DFT results

Crystal & Symmetry & System & Method & Lattice constant a [Å] & c lattice constant [Å] & Crystallographic density Dx [g/cm3] & Average nearest-neighbor distance [Å] & Shortest center-to-vertex distance in the Co coordination polyhedron [Å] & Maximum first-shell Co–neighbour separation r_max [Å] \\
\hline
CoIr6Ru & P4/mmm & pressure: 10 GPa & DFT-r2SCAN & 3.769 & 7.539 & 20.37 & 2.656 & 2.653 & 2.665 \\